First-principles data

[r²SCAN+rVV10] unsupported 8-cation-layer HfO₂ (011) slab cleaved from the monoclinic P21/c phase, with 4 H2O taken up on each face per 37 Å² cell (remark: not checked against measurements; some molecules are loosely bound and turn easily; sensitive to the arrangement of H; the k-mesh can miss a band edge): electron affinity (EA) based on the bulk conduction band edge, averaged over the top and bottom surfaces = 0.68 eV